First-principles data

ZnO, neutral Cu interstitial defect, 36-atom simulation cell, Zn-rich chemical potentials by PBE+D3(BJ) (remark: doubtful: it includes the strain energy of another functional's geometry) → E_f 3.3 eV
AlN, neutral H interstitial defect, 48-atom simulation cell, N-rich chemical potentials by PBE+D3 (remark: doubtful: it includes the strain energy of another functional's geometry) → E_f 3.7 eV
trigonal NbSiC2 [P3m1], neutral Nb-site vacancy (site 2 of 2), vs. pure elements, 32 atoms/cell by PET-OMat-S (machine-learned potential) → E_f 3.4 eV
orthorhombic ZrTiSi4 [Amm2], neutral Ti-site vacancy, vs. pure elements, 30 atoms/cell by MACE-MPA-0 (machine-learned potential) → E_f 3.3 eV
tetragonal Zn3SeTe2 [I-4m2], neutral Se-site vacancy, vs. pure elements, 30 atoms/cell by GGA-PBEsol → E_f 3.3 eV
Pd5InAs [P4/mmm], neutral Pd-on-As antisite, 28-atom cell, from the pure elements by GGA-PBE (remark: doubtful: it includes the strain energy of another functional's geometry) → E_f 3.3 eV
monoclinic InGaP2 [Pm], neutral Ga-site vacancy (site 3 of 3), vs. pure elements, 24 atoms/cell by TPSS (remark: doubtful: it includes the strain energy of another functional's geometry) → E_f 3.8 eV
β-InSe, neutral antisite In on the Se sublattice, 32-atom simulation cell, Se-rich chemical potentials by GGA-PBE (remark: doubtful: it includes the strain energy of another functional's geometry) → E_f 3.7 eV
NbWMo [P3m1], neutral W-on-Nb antisite, 27-atom cell, from the pure elements by MACE-MPA-0 (machine-learned potential) → E_f 0.0 eV
coesite (SiO2) [C2/c], neutral O vacancy (site 5 of 5), 24-atom cell, O-rich by LDA (remark: doubtful: it includes the strain energy of another functional's geometry) → E_f 5.7 eV
tetragonal NbSiAs [P4/nmm], neutral Nb-site vacancy, vs. pure elements, 24 atoms/cell by LAK (remark: doubtful: it includes the strain energy of another functional's geometry) → E_f 3.9 eV
cubic Laves phase YAl2, neutral Y-site vacancy, 24-atom simulation cell, Al-rich chemical potentials by SCAN (remark: doubtful: it includes the strain energy of another functional's geometry) → E_f 0.4 eV
Sb4SeTe5 [P-1], neutral Te vacancy (site 1 of 3), 30-atom cell, from the pure elements by PET-OMat-S (machine-learned potential) (remark: doubtful: it includes the strain energy of another functional's geometry) → E_f 1.1 eV
rhombohedral ScBi2FeO6 [R3], neutral antisite Fe on the Bi sublattice (site 2 of 2), vs. pure elements, 30 atoms/cell by LDA (remark: not the ground state; doubtful: it includes the strain energy of another functional's geometry) → E_f 1.3 eV
cubic InGa3Sb4 [P-43m], neutral antisite Ga on the Sb sublattice, vs. pure elements, 32 atoms/cell by PBE+D3(BJ) (remark: doubtful: it includes the strain energy of another functional's geometry) → E_f 0.8 eV
CdTe, neutral Cd-site vacancy, 32-atom simulation cell, Cd-rich chemical potentials by GGA-PBE (remark: doubtful: it includes the strain energy of another functional's geometry) → E_f 1.5 eV
GeSi3O8 [Cmmm], neutral Si vacancy (site 2 of 2), 24-atom cell, from the pure elements by rSCAN (remark: doubtful: it includes the strain energy of another functional's geometry) → E_f 15.0 eV
monoclinic Ti2SiGe [P2/m], neutral Si-site vacancy, vs. pure elements, 24 atoms/cell by MACE-MPA-0 (machine-learned potential) → E_f 1.6 eV
orthorhombic CuTe, neutral Cu-site vacancy, 32-atom simulation cell, Te-rich chemical potentials by rVV10 → E_f 0.2 eV
trigonal RuCu2Al6 [P-3m1], neutral Ru-site vacancy, vs. pure elements, 36 atoms/cell by WC (remark: doubtful: it includes the strain energy of another functional's geometry) → E_f 1.3 eV
HfZrO4 [P21/m], neutral Hf vacancy, 24-atom cell, from the pure elements by revPBE (remark: doubtful: it includes the strain energy of another functional's geometry) → E_f 15.4 eV
TaSnS2 [P63/mmc], neutral Sn vacancy, 32-atom cell, from the pure elements by GGA-PBE (remark: doubtful: it includes the strain energy of another functional's geometry) → E_f 0.5 eV
tetragonal TiIrO4 [P-421m], neutral Ir-site vacancy, vs. pure elements, 24 atoms/cell by SevenNet-l3i5 (machine-learned potential) → E_f 2.9 eV
In3GaP4 [P3m1], neutral P vacancy (site 3 of 8), 48-atom cell, from the pure elements by PBEsol+D3(BJ) (remark: doubtful: it includes the strain energy of another functional's geometry) → E_f 3.4 eV
MgCdSnSiO6 [R3], neutral Mg vacancy, 70-atom cell, from the pure elements by MACE-MPA-0 (machine-learned potential) → E_f 6.2 eV
monoclinic Hf3Zr2N5 [C2/m], neutral interstitial N, vs. pure elements, 30 atoms/cell by LDA (remark: doubtful: it includes the strain energy of another functional's geometry) → E_f 1.8 eV
trigonal MgZn5O6 [P3m1], neutral Zn-site vacancy (site 3 of 5), vs. pure elements, 36 atoms/cell by MACE-MPA-0 (machine-learned potential) → E_f 4.4 eV
Na2LiRh3O6 [C2/m], neutral Li interstitial, 36-atom cell, from the pure elements by PBE+rVV10L (remark: doubtful: it includes the strain energy of another functional's geometry) → E_f 1.0 eV
chalcopyrite CuGaSe2, neutral antisite Ga on the Cu sublattice, vs. pure elements, 32 atoms/cell by GGA-PBEsol → E_f 1.5 eV
trigonal HfTiSe2Te2 [P3m1], neutral antisite Ti on the Te sublattice (next to 3 Ti), vs. pure elements, 24 atoms/cell by SevenNet-0 (machine-learned potential) (remark: doubtful: it includes the strain energy of another functional's geometry) → E_f 2.1 eV
orthorhombic HfTiNbN3 [Imm2], neutral Hf-site vacancy, vs. pure elements, 30 atoms/cell by LDA (remark: doubtful: it includes the strain energy of another functional's geometry) → E_f 3.4 eV
triclinic Si6C5Ge [P1], neutral antisite Ge on the C sublattice (site 1 of 5), vs. pure elements, 24 atoms/cell by PET-OMat-S (machine-learned potential) → E_f 2.9 eV